Calculated properties

Crystal & Symmetry & Method & Net moment [μB per atom] \\
\hline
trigonal Sr$_{2}$CoZnO$_{2}$Te$_{2}$ & P3m1, no. 156 & DFT-LDA & 0.32 \\
monoclinic Mn$_{2}$TaNbO$_{8}$ & P2, no. 3 & PBEsol+SOC & 0.67 \\